Computed values

rMS-RPBEl gives Ce replacing Ba in cubic BaMoO₃ (doped with 25% cerium) (remark: doubtful) a total magnetic moment per cell of 0.134 μB.
DFT (PBEsol) gives the (110) surface of Fe4PdNi5 in Pmmm (6.1 Å film) a net magnetization of 1.49 μB per atom.
rMS-RPBEl predicts that Ca₃IrAl₃Si₂(101̄0) surface in P6̄2m, No. 189 (5.9 Å thick film) has a work function of 3.07 eV.
DFT-LDA gives potassium metathioborate in R3̄c, No. 167 (remark: doubtful: it includes the strain energy of another functional's geometry) a ΔH_f of -0.92 eV atom⁻¹.
SevenNet-l3i5+D3(BJ) (machine-learned potential) predicts that a neutral Se vacancy defect (site 1 of 6) in SnGeSSe₃ in P3m1, No. 156 (36-atom cell, μ_i = μ_i(pure element)) has a defect formation energy of 1.11 eV.
DFT-LDA gives TaPdNiTe3 in P21/m a density of states N(E) averaged over approximately E_F ± 0.4 eV of 0.476 states/eV per atom.
DFT (PBEsol) predicts that Ta replacing Ti (14-fold site) in Ti₅MoBi₂ in I4/mmm, No. 139 (1 of 20 replaced) has a density of states N(E) averaged over approximately E_F ± 0.4 eV of 0.877 states/eV per atom.
HSE06 hybrid DFT predicts that Ba₃ZnInGe₂ in C2/c, No. 15 (remark: doubtful: it includes the strain energy of another functional's geometry) has a mixing energy relative to Ba₃Zn₂Ge₂ and Ba₃In₂Ge₂ in the Immm structure of 1.772 meV/atom.
HSE06 hybrid DFT predicts that IrSnSe in P2₁/c, No. 14 (remark: doubtful: it includes the strain energy of another functional's geometry) has a ΔH_f of -0.53 eV atom⁻¹.
HSE06+D3(BJ) predicts that ZrSn₃S₈ in Cm, No. 8 has a calculated band gap of 1.89 eV.
DFT (PBEsol) predicts that a neutral Ti-on-Nb antisite defect in Hf₂NbTi₂C₅ in R3̄m, No. 166 (supercell of 40 atoms) has a density of states N(E) averaged over approximately E_F ± 0.4 eV of 0.215 states/eV per atom.
GW (G0W0 from PBE) predicts that P substituting for As (site 2 of 5) in BeAs2 in C2/c (1 in 16) has a calculated largest energy gap near the Fermi level of 0.936 eV and a calculated E_LUMO − E_HOMO of 0.936 eV.
rMS-RPBEl predicts that P substituting for B in hR24-WB3 in R-3m (1 in 24) has a density of states N(E) averaged over approximately E_F ± 0.4 eV of 0.164 states/eV per atom.
HISS predicts that Rb₂VSe₅(001) surface in C2, No. 5 (4.9 Å thick film) (remark: not the ground state; doubtful: this k-mesh is coarse for a metal) has an EA of 2.35 eV.
HSE06 hybrid DFT gives a neutral Te-on-Zn antisite in BeCdZnTe3 in P3m1 (24-atom cell) an average displacement of first-nearest-neighbor atoms away from the defect site of 0.282 Å and a largest atomic shift in the host crystal of 0.381 Å.
r2SCAN meta-GGA predicts that the (001) surface of YNiGa2 in Cmcm (13.1 Å film) has a surface formation energy of 1.62 J m-2.